Calculated properties

compound  space group  functional  remark  ΔH_mix relative to NbPO5 (P4/nmm) and TaPO5 (P4/nmm) [meV per atom]
TaNbP2O10  P4mm  r2SCAN+rVV10  doubtful: it includes the strain energy of another functional's geometry  0.611